crystal, case, theory, remark, change in E_ads with respect to the pristine surface (positive = less strongly bound) [eV]
Rh(CH2CHCH2)3 adsorbed on Rh(111) precovered with 3.2 CH2CHCH2 per nm², 1.57 nm² cell, r²SCAN+rVV10//rev-vdW-DF2, the same calculation in rev-vdW-DF2 missed its lab check on clean surfaces; it may split as it lands; the slab's lower magnetic state isn't used; it binds differently on the clean surface, 1.73